Computed values

When palladium replacing one host atom in the outermost plane of the ruthenium (0001) surface is calculated with r2SCAN+rVV10 on rescaled rev-vdW-DF2 geometries (remark: the same calculation in rev-vdW-DF2 missed its lab check on pure metals), the E_f(Pd_Ru) with respect to solid Pd and Ru is -0.25 eV and the segregation energy E_seg with respect to the same type of site at a depth of 4.2 Å (negative if this site is favoured) is -0.73 eV. When Au hopping between interstitial positions in hafnium mononitride (HfN) (Fm-3m) is calculated with RPBE on r2SCAN geometries (remark: not checked against measurements), the migration energy for three-dimensional diffusion is 2.67 eV, the dissolution energy of Au at the rate-limiting saddle point (reference: bulk gold) is 12.49 eV, the energy of the true interstitial relative to the lowest-energy configuration, in which it occupies a host site is 2.60 eV and the diffusion barrier between interstitial sites, excluding paths that rest on a host atom's site is 0.07 eV. We ran r2SCAN+rVV10 on polar orthorhombic (Pca21) HfO2 with Mg on 3.12% of the cation sites and compensating vacancies on 1.56% of the O sites ((001) film at -2% biaxial strain, one quasi-random Hf31MgO63 cell, uniform polarization reversal with oxygen crossing the cation planes, through Pbcm) and found that its average anion displacement relative to the cations is 0.684 angstrom and its path-averaged Z* per anion is -1.96 e. We ran LAK with a full core hole on r2SCAN geometries on an O atom (of a hydroxyl; neighbours Ga at 1.91 Å (which has 4 O), In at 2.22 Å (6 O), In at 2.27 Å (6 O); H at 0.994 Å; 0.99 Å from the defect) at interstitial H (charge +1; as a hydroxyl; nearest metals Ga at 2.3 Å, In at 2.6 Å, In at 2.8 Å, In at 3.0 Å and In at 3.0 Å) in a-InGaO (In:Ga = 3:1) (remark: such values missed their lab check; a learned potential made the glass) and found that its O K-edge XANES onset shift (same atom, with defect minus without) is 1.87 eV and its change in oxygen K-edge X-ray absorption centroid energy from that of the same atom without the defect is 1.18 eV. When a-In-Zn-O (In:Zn = 1:2) containing an O_i defect (at a site where it rests at charge 0 as a peroxide ion, with O bonded to Zn at 2.05 Å, Zn at 2.05 Å, Zn at 2.09 Å, and O bonded to Zn at 2.04 Å, In at 2.19 Å) is calculated with r2SCAN (remark: a learned potential made the glass; not checked against measurements, and a related check on crystals missed; the RPA puts such levels lower in energy; one site in one model), the (2-/0) thermodynamic transition level below the conduction band edge is 0.53 eV. When NH* → H* + N* on Co(0001) is calculated with optB88-vdW//rev-vdW-DF2 (remark: not checked against measurements), the reaction energy for separately adsorbed reactants and products is 0.10 eV. When Ta(NH)Cl4* → TaCl4* + NH* on TaN(10-11) (ε phase, N-term.) is calculated with rev-vdW-DF2 (remark: the barrier may be far too high, as the path may not begin at the reactant's lowest pose), the tantalum-nitrogen distance in the activated complex (bond being broken) is 2.79 angstrom, the imaginary frequency of the transition state (magnitude, rigid slab) is 99 cm⁻¹, the q_ads(TS), net Bader charge is -1.19 e and the ZPE(TS) − ZPE(reactant state) is 0.00 eV. When the second transition state in the aqueous cleavage of the Si-O bond of Si(OSiH3)2F-OSiH3 (a cluster model of SiO2) by OH⁻ with N(CH3)4⁺ (3 further explicit waters, etchant at 1 mol/L, its parts already together, associative path; at this point: Si-O breaks) is calculated with ωB97M-V/SMD//B3LYP-D4, the Wiberg bond index (WBI) for the Si-O bond to the departing group is 0.19, the IAO net charge q(Si) of the central atom is 1.93 e and the intrinsic atomic orbital (IAO) charge of the departing oxygen is -1.03 e. When the reaction O-H* + HfCl4 → O-HfCl3* + HCl at a full inhibitor layer of 2,2,6,6-tetramethyl-3,5-heptanedione (enol) (bound by Hthd + OH* → C11H19O2* + H2O; 1.4 per nm²), less one molecule per cell, on a-SiO2 with an OH site density of 4.1 sites/nm² (1.45 nm² surface unit cell) is calculated with optB88-vdW//r2SCAN+rVV10 (remark: not checked against measurements; one patch of a glass that a learned potential made; the slab has a lower form), the ETS − E(separated reactants) is -1.04 eV, the transition-state energy relative to the adsorbed state is 0.44 eV, the shift of the transition-state energy by the inhibitor, inhibited less uninhibited surface, each at its best site is -0.35 eV, the ΔE, separated reactants → adsorbed products is -1.16 eV and the reaction energy between isolated reactants and isolated products is -0.73 eV. We ran PBEsol ΔSCF on HSE06 geometries on a Si atom (bonded to 2 O at 1.65 to 1.66 Å, 1 N at 1.78 Å and 1 Si at 2.43 Å; 1.5 Å from the defect's centre; 2.4 Å into the amorphous SiO2 from the interface at the Si face (0001) of 4H-SiC) at an O vacancy (charge 0; 2.0 Å into the amorphous SiO2 from the interface at the Si face (0001) of 4H-SiC) in a stack of 4H-SiC substrate with its polar faces covered by nitrided SiO2 (remark: atoms' shifts narrowly missed their lab check; one small model of the interface; the frozen core made Si's shifts 12% too large in test molecules) and found that its ΔEB(Si 2p) relative to the same atom in the defect-free system is -0.77 eV, its initial-state contribution to the Si 2p core-level shift relative to the same atom without the defect is -0.25 eV and its final-state (screening) contribution to the Si 2p binding energy shift relative to the same atom in the defect-free structure is -0.52 eV. When the reaction [C6H4N3]* + MoO2Cl2 → Cl* + [C6H4N3]MoO2Cl* at a full inhibitor layer of benzotriazole (bound by benzotriazole → C6H4N3* + ½ H2; 5.0 per nm²), less one molecule per cell, on pristine TiN(100) (1.78 nm² surface unit cell) is calculated with rev-vdW-DF2//r2SCAN+rVV10 (remark: not checked against measurements; an unconfirmed saddle; its electronic state is in doubt), the transition-state energy relative to the adsorbed state is 1.77 eV. We ran r2SCAN on Se on Si's site in zinc-blende SiGe (F-43m) (an ordered alloy, net spin 1 μB at charge +1 and 0 μB at charge 0) (remark: from an extrapolated curve; such barriers missed their lab check, and real ones can be far lower) and found that its classical barrier to electron trapping by the defect in charge state +1, from configuration-coordinate curves is 0.89 eV. We ran ωB97M-V/SMD//B3LYP-D4 on the aqueous cleavage of the Si-O bond of Si(OH)3-OH by two HF (associative reaction path, 1 M etchant as a preformed complex, 3 added explicit waters) (remark: this method missed its lab check) and found that its Gibbs free energy barrier at 25 °C (largest rise from the reactants or any preceding minimum) is 55.6 kJ/mol and its log10 of the reaction rate per bond in 1/s from the Eyring equation at 25 °C with the preassociated etchant complex at 1 M is 3.1. We ran r2SCAN-D4//ωB97X-D3(BJ) on the gas-phase dissociative electron attachment e⁻ + Zr(iPr)Cl3 → ZrCl3 + iPr⁻ (remark: not checked against measurements) and found that its thermochemical reaction threshold ΔE(0 K) is 2.91 eV. We ran transition-state theory on HSE06-D3(BJ)//r2SCAN+rVV10 on the reaction B2H6 → B2H6* (in which its B-H bond parts) on amorphous Si3N4 with 4.3 NH2 and 4.3 NH per nm² (1.16 nm² cell, gas at 10 Pa) (remark: r2SCAN+rVV10 missed its lab check on sticking probabilities; its edge-sharing tetrahedra may be unusually reactive; one patch of a glass that a learned potential made; other bonds change too; the slab has a lower form) and found that its log kb (base 10, backward reaction, s⁻¹) at 250 °C is 6.5. We ran r2SCAN+rVV10//rev-vdW-DF2 on Al(CH3)BrCl(a) → AlBrCl(a) + CH3(a) at the Al-terminated Al3Ti(110) surface (remark: this method puts whole depositions too far uphill) and found that its reaction energy for separately adsorbed reactants and products is 0.40 eV. When Al on Si's site next to a vacancy of Si in diamond cubic Si (Fd-3m) (charge -2, spin 1/2, about C2h symmetry, nucleus: Si with 4 Si at 2.35 to 2.36 Å, 3.97 Å from the atom with the most spin, mean of 4 alike) is calculated with DD-PBE0 on HSE06 geometries, the site spin magnetisation (Voronoi-cell integration) is 0.015 electrons. When an O atom (bonded to 2 In and 2 Ga; 2.81 Å from the defect) at an O vacancy holding two H (charge 0; as two H on metals; the missing O was bonded to 3 In and 1 Ga; nearest metals Ga at 1.9 Å, In at 2.3 Å, In at 2.4 Å, In at 2.8 Å and In at 3.6 Å) in InGaZnO4 in a low-density amorphous state at 5.53 g/cm³ is calculated with r2SCAN (remark: such values missed their lab check; a learned potential made the glass; includes a lasting rearrangement of the glass), the ¹⁷O quadrupole coupling constant (C_Q) is 3.50 MHz and the EFG asymmetry parameter η is 0.79. When the gas-phase ion-pair formation e⁻ + SiMe2(OSiMe3)2 → (CH3)3SiOSi(CH3)2OSi(CH2)(CH3)2⁺ (rearranged) + H⁻ + e⁻ (parent molecule: octamethyltrisiloxane) is calculated with B2GP-PLYP-D3(BJ)//ωB97X-D3(BJ) (remark: not checked against measurements), the thermochemical reaction threshold ΔE(0 K) is 9.54 eV. When the gas-phase dissociation GaMe(NHMe) → GaMe + NHMe is calculated with PBE0-D3(BJ)//ωB97X-D3(BJ) (remark: not checked against measurements), the D_0 is 1.80 eV. When the metal atom (of those within 4 Å) whose 1s level changes most at an O vacancy (charge +2) in amorphous 4:2:3 indium-gallium-zinc oxide is calculated with LAK ΔSCF on r2SCAN geometries (remark: not checked against measurements; a learned potential made the glass; without the cell's charged background, about 0.2 eV higher per unit of positive charge; some sites include a lasting rearrangement of the glass), the In 3d binding energy minus its mean value in the defect-free film (averaged over 8 In sites) is 0.54 eV, the minimum In 3d core-level binding-energy shift over 8 In sites (relative to the In mean in the defect-free film) is 0.35 eV, the ΔBE(In 3d) relative to the In mean in the defect-free film (max of 8 In sites) is 0.72 eV, the ΔEB(In 3d) relative to the In average in the defect-free film (mean of the 3 sites coordinated to 4 O) is 0.62 eV and the ΔEB(In 3d) relative to the In average in the defect-free film (mean of the 5 sites coordinated to 5 O) is 0.49 eV. When the F–Ti complex (F(O)–Ti(Hf)) in hafnia (HfO2) (Pca2_1) (lowest-energy structure taken separately for each charge) is calculated with DD-r2SCAN (remark: not checked against measurements), the relaxation volume at charge +1, Fermi level at the top of the valence band is -4.0 Å^3, the relaxation volume in charge state +1 with the Fermi level at the conduction band minimum is -2.2 Å^3, the sensitivity of the defect formation energy to biaxial tensile strain in the (001) plane, charge state +1, electron chemical potential at the VBM is 79 meV/% and the strain derivative of the defect formation energy under uniaxial tension along [100], charge state +1, Fermi level at the VBM is -11 meV/%. When randomly distributed Al vacancies in nickel monoaluminide (NiAl) (Pm-3m) (c = 6.1/100 per lattice site, or 12% relative to Al sites only) is calculated with PBEsol, the g(EF), electronic density of states per atom at the Fermi level is 0.49 states/(eV atom). When gaseous InMe3(CO) (name: carbonyltrimethylindium) is calculated with ωB97M-V//ωB97X-D3(BJ), the C 2p character of the orbital vacated on vertical ionization is 76 %, the In 5p character of the orbital vacated on vertical ionization is 11 %, the H 1s character of the orbital vacated on vertical ionization is 5 %, the C 2s character of the orbital vacated on vertical ionization is 4 % and the root-mean-square radius of the orbital emptied on vertical ionisation is 2.0 angstrom.